* YInSnBr6 in P312, (11-20) surface, 11.1 Å film: HSE06 electron affinity 2.96 eV
* GaAlSSe2 in Cc, #9: HSE06 volume 24.5 Å³/atom